Calculated properties

Q: What does r²SCAN give for the (001) face of monoclinic ordered Sn0.1Si0.9 (space group #13) (remark: may be polar)?
A: The surface energy σ is 1.26 J m⁻².

Task: estimate the r²SCAN result for the (10-10) face of wurtzite MgTe.
Answer: surface energy σ 0.35 J m⁻²

Q: What does r²SCAN give for the (01-12) face of rhombohedral Ga15Al16Si2As31 (space group #160)?
A: The surface energy σ is 0.97 J m⁻².

Q: What does r2SCAN+rVV10 give for the (110) face of orthorhombic Cr3O5 (space group #63)?
A: The surface energy σ is 1.27 J m⁻².

Task: estimate the r²SCAN result for the (001) face of tetragonal TiPd4Zn3 (space group #139).
Answer: surface energy σ 1.64 J m⁻²

Task: estimate the r2SCAN+rVV10 result for the (0001) surface of MoSi2N4 (space group P63/mmc).
Answer: surface energy σ 0.23 J m⁻²

Q: What does r²SCAN give for the (110) face of orthorhombic FeNiP (space group #62)?
A: The surface energy σ is 1.58 J m⁻².

Q: What does PBEsol give for the (100) face of tetragonal Cu4O3(O2) (space group #115)?
A: The surface energy σ is 0.70 J m⁻².

Task: estimate the r2SCAN+rVV10 result for the (100) surface of Mg2Cd3Se5 (space group I-4m2).
Answer: surface energy σ 0.54 J m⁻²

Task: estimate the r2SCAN+rVV10 result for the (0001) face of rhombohedral CaZnPbAs2 (space group #166).
Answer: surface energy σ 0.22 J m⁻²

Q: What does r²SCAN give for the (112) face of tetragonal MgCuGe (space group #129)?
A: The surface energy σ is 1.07 J m⁻².

Task: estimate the r²SCAN result for the (310) surface of WAl2C3 (space group Cmc21).
Answer: surface energy σ 2.06 J m⁻²

Task: estimate the r²SCAN result for the (331) face of cubic Pt6CuGe (space group #225).
Answer: surface energy σ 1.65 J m⁻²

Task: estimate the r²SCAN result for the (001) face of orthorhombic Ac3SnS2 (space group #51).
Answer: surface energy σ 0.60 J m⁻²

Q: What does r²SCAN give for the (110) face of cubic Ba4Sr4Zn4TaW3O24 (space group #215)?
A: The surface energy σ is 1.01 J m⁻².

Q: What does r²SCAN give for the (010) face of monoclinic La2ScAlO6 (space group #14)?
A: The surface energy σ is 1.37 J m⁻².

Task: estimate the PBEsol result for the (001) face of tetragonal YTiSi (space group #129).
Answer: surface energy σ 0.89 J m⁻²

Q: What does r2SCAN+rVV10 give for the (100) face of tetragonal Ba3AuO4 (space group #139)?
A: The surface energy σ is 0.85 J m⁻².

Q: What does r²SCAN give for the (010) face of orthorhombic Ca7Zn4Ge6 (space group #65)?
A: The surface energy σ is 0.55 J m⁻².

Q: What does r²SCAN give for the (101) face of orthorhombic Be2GaGeSiN5 (space group #21)?
A: The surface energy σ is 2.34 J m⁻².

Q: What does r²SCAN give for the (20-21) face of hexagonal Zr3Ni2Si3 (space group #189) (without spin polarization)?
A: The surface energy σ is 1.81 J m⁻².

Task: estimate the r²SCAN result for the (112) surface of Th3Pd2Ge4 (space group C2/m).
Answer: surface energy σ 1.11 J m⁻²

Task: estimate the r²SCAN result for the (130) face of orthorhombic BaLa2O4 (space group #63).
Answer: surface energy σ 0.64 J m⁻²

Q: What does r²SCAN give for the (121) face of orthorhombic AcGaO3 (space group #74)?
A: The surface energy σ is 1.27 J m⁻².